{"formula": "S substituting for Ru at the coincidence interface of RuAl(110) with Si-terminated 3C-SiC(111)", "case": "substituting for Ru 1.1 Å from the interface plane, one solute atom per 1.64 nm², matched at 13:20 surface cells, rotated by 16.1°, SiC strained by 0.8% and -1.3%", "xc": "r²SCAN", "remark": "not checked against measurements; an idealized interface, with no sites tried inside the SiC; the host has moments that may be an artifact", "bulk-to-segregation-site energy difference for the solute, substitutional in bulk RuAl as reference (negative = exothermic segregation) [eV]": -1.29}